Simulation summary

clean W(110), surface W atom (bonded to H and 10 W, and to S of the adsorbate; 0.1 Å above the adsorbate-free surface's top heavy atom) beside reacted HexSH (split into C6H13S (on W) and H (on W)), adsorption density 0.88 nm⁻² by PBEsol ΔSCF on r2SCAN+rVV10 geometries (remark: its lab check passed, but had no case like this; other products may be lower) => core-level W 4f7/2 binding energy (from the Fermi level, calibrated to one measured line) 31.31 eV, core-level W 4f7/2 binding-energy shift (relative to the substrate's own line) -0.08 eV